First-principles data

DD-PBE0 on HSE06 geometries predicts that C on O's site next to Y on Hf's site in monoclinic HfO2 [P21/c] (charge 0, spin 1/2, on the O site with 3 Hf at a mean 2.08 Å, about C1 symmetry, nucleus: Hf with 7 O at 2.05 to 2.22 Å, 3.09 Å from the atom with the most spin) has a net spin within the atom's Voronoi cell of 0.007 electrons.

r²SCAN on HSE06 geometries gives a complex of substitutional fluorine on the oxygen site and substitutional aluminum on the zirconium site (F(O)–Al(Zr)) in ordered Hf₀.₅Zr₀.₅O₂ [Pc] (polar orthorhombic phase, Hf and Zr in alternate (001) planes, charge +1, spin 1/2, on the O site with 2 Hf and 1 Zr at a mean 2.11 Å, about C1 symmetry, nucleus: Hf with 7 O at 2.02 to 2.30 Å, 2.3 Å from the atom with the most spin) (remark: a lower, rearranged state exists) a net spin within the atom's Voronoi cell of -0.007 electrons.